DFT results

| Formula | Space group | Case | Functional | Result |
|---|---|---|---|---|
| fcc Co (110) | - | 4.9 Å thick layer | DFT-LDA | density of states within about 0.2 eV of the Fermi level 1.240 states/eV per atom; spin polarisation near the Fermi level -69.51 %; largest spin moment on one atom 1.798 μB |
| CsCl-type LiAg | Pm-3m | (110) surface, 9.0 Å film | rSCAN | density of states within about 0.2 eV of the Fermi level 0.307 states/eV per atom |